Computed values

| compound | system | functional | remark | result |
|---|---|---|---|---|
| oxygen vacancy near the a-Al2O3/a-In3GaZn2O8 interface | at a depth of 2.2 Å in amorphous Al2O3 from interface 1 | HISS | one site in one model; one charge is only metastable; a nearby site is lower; a lower state of another sort isn't counted; a lower structure may be missing; the same calculation in HSE06 missed its lab check | (+2/+1) charge transition level above the a-In3GaZn2O8 VBM 3.90 eV; (+2/0) charge transition level above the a-In3GaZn2O8 VBM 3.54 eV |
| single oxygen vacancy flanked by 2 N that substitute for 2 O, near the interface of amorphous HfO2 on amorphous In3GaZn2O8 | at a depth of 0.1 Å in amorphous HfO2 from interface 1 | r2SCAN meta-GGA | one site in one model; one charge is only metastable; the glass itself may hold the carrier; the defect moves or rebonds away from this site; includes a wider rearrangement of the stack; the same calculation in HSE06 missed its lab check | (+1/0) charge transition level above the a-In3GaZn2O8 VBM -0.09 eV |